Simulation summary

## OH-terminated α-cristobalite SiO2(101) bearing 4.9 single Si–OH groups per square nanometer, Hf atom (in C9H23HfN2O; bonded to O and 2 N, and to 2 O of the surface) of the adsorbed product of the step O-Hf(NEtMe)3* + iPrOH → O-Hf(NEtMe)2(OiPr)* + HNEtMe (earlier: Hf(NEtMe)4 binds at O-H and loses NEtMe as HNEtMe), coverage 0.61 per nm²
HSE06 ΔSCF on r2SCAN+rVV10 geometries results
remark: not checked against measurements; the product may have lower forms; less sure for a transition metal in a compound
core-level Hf 4f7/2 binding-energy shift (relative to Hf bonded to 4 N in gaseous Hf(NEtMe)4): 0.99 eV